DFT results

Au2SbTe (R3m) by r2SCAN meta-GGA → permittivity at 633 nm (ε1) -24, permittivity at 633 nm (ε2) 29